First-principles data

With PBEsol, we obtain for an isolated In adatom on clean, distorted cubic TaN(100) (not reacted with the substrate) (remark: the same calculation in r2SCAN+rVV10 missed its lab check; a soft, vacancy-free slab, unlike the real crystal) an energy released on adsorbing a free atom from vacuum (positive if exothermic) of 2.43 eV.